Q: What does HSE06 give for Mo₃HfS₄Te₂Se₂ (Cm) (remark: doubtful: it includes the strain energy of another functional's geometry)?
A: The mixing enthalpy with respect to Imm2 Hf₂S₂TeSe and Imm2 Mo₂S₂TeSe is 27.49 meV per atom.